Formula; Symmetry; Method; Atomic volume [Å^3/atom]
S2SeTeZr2; P3m1; optB88-vdW; 25.5